DFT results

[PET-OMAD-S (machine-learned potential)] BiNa₆P (space group P6̄m2), +1.5% (0001) biaxial strain (remark: without LO-TO splitting): highest zone-center phonon = 213 cm-1
[SevenNet-l3i5 (machine-learned potential)] layered perovskite Li₂O₇SrTa₂ (space group I4/mmm), +1.2% (001) biaxial strain (remark: without LO-TO splitting): highest zone-center phonon = 767 cm-1
[PBE+D3] MgCdBr4, sheet (remark: without LO-TO splitting): highest zone-center phonon = 295 cm-1
[EAM (force field)] PdCo3 (space group Cmmm) (remark: without LO-TO splitting): highest zone-center phonon = 290 cm-1
[MACE-MPA-0 (machine-learned potential)] Ga3AlAs4 (space group Amm2) (remark: without LO-TO splitting): highest zone-center phonon = 331 cm-1
[rigid-ion Morse (force field)] Mg₂O₇Zn₅ (space group R3m) (remark: without LO-TO splitting): highest zone-center phonon = 712 cm-1
[PET-OMAD-S (machine-learned potential)] ordered Cd₀.₅Zn₀.₅S (space group P3m1), in the unit cell of CdZnSe₂ (remark: without LO-TO splitting): highest zone-center phonon = 264 cm-1
[SevenNet-l3i5+D3(BJ) (machine-learned potential)] Cd₃Hg₄S₄Se₃ (space group R3m) (remark: without LO-TO splitting): highest zone-center phonon = 270 cm-1